Calculated properties

DFT (PBEsol) gives Al$_{4}$AsP$_{2}$Sb [P-4m2] a Debye temperature from elastic constants of 398.7 K.
PET-MAD-S 1.6 (machine-learned potential) predicts that AsGa$_{5}$P$_{2}$Sb$_{2}$ [R3m] has a mean atomic volume of 24 A^3/atom.